Calculated properties

At the optB88-vdW level, HgP2 (Pna2_1, No. 33) (ε_[001] = -0.75%, uniaxial) shows an elastic strain energy of 0.229 meV/atom and a σ (uniaxial, tension positive) of -0.421 GPa.
At the rigid-ion Morse (force field) level, Zn2Mg3O5 (C2/m, No. 12) (biaxially strained by -0.75% in the (010) plane) shows an elastic strain energy of 1.188 meV/atom and an average in-plane stress (tensile positive) of -2.753 GPa.
At the MACE-MPA-0 (machine-learned potential) level, LiSb3O4Cl2 (Amm2, No. 38) (biaxially strained by +2% in the (100) plane) shows an elastic strain energy of 4.222 meV/atom and an average in-plane stress (tensile positive) of 1.926 GPa.
According to SevenNet-0 (machine-learned potential), Sc2CuO (R3m, No. 160) (biaxially strained by +3% in the (0001) plane, cell otherwise fixed) has an elastic strain energy of 13.25 meV/atom and an average in-plane stress (tensile positive) of 4.854 GPa.
At the GFN1-xTB (tight binding) level, SnGe (R-3m, No. 166) (biaxially strained by -2% in the (0001) plane) shows an elastic strain energy of 5.132 meV/atom and an average in-plane stress (tensile positive) of -1.597 GPa.
According to r2SCAN meta-GGA, Ba5Ta4O15 (P-3m1) (-0.8% uniaxial strain along [1-100]) has an elastic strain energy of 0.596 meV/atom and a σ (uniaxial, tension positive) of -1.671 GPa.
According to DFT (PBEsol), gallium tantalate (Cmmm, No. 65) (ε_[100] = +3%, uniaxial) has an elastic strain energy of 15.29 meV/atom and a σ (uniaxial, tension positive) of 14.96 GPa.
According to r²SCAN+D3(BJ), silicon phosphide (R3m, No. 160) (under uniaxial strain of +3% in the [1-100] direction, other dimensions fixed) has an elastic strain energy of 10.42 meV/atom and a σ (uniaxial, tension positive) of 5.414 GPa.
At the r2SCAN meta-GGA level, NbTaK2O6 (Imm2, No. 44) (biaxially strained by +2% in the (010) plane, cell otherwise fixed) shows an elastic strain energy of 8.339 meV/atom and an average in-plane stress (tensile positive) of 4.668 GPa.
According to DFT-LDA, ZrS2Br2 (C2/m, No. 12) (biaxially strained by +2% in the (001) plane, cell otherwise fixed) has an elastic strain energy of 5.741 meV/atom and an average in-plane stress (tensile positive) of 1.815 GPa.
According to DFT (PBEsol), Sc2InAl2N5 (R-3m) (-1.2% biaxial strain in the (0001) plane) has an elastic strain energy of 5.173 meV/atom and an average in-plane stress (tensile positive) of -6.594 GPa.
According to r2SCAN meta-GGA, Ruddlesden-Popper ZrBa2O4 (I4/mmm, No. 139) (ε_[100] = +1%, uniaxial) has an elastic strain energy of 0.912 meV/atom and a σ (uniaxial, tension positive) of 1.902 GPa.